Simulation summary

According to DFT (r2SCAN), orthorhombic HgMgSeTe [Pmn2₁] has a me* of 0.11 m_e.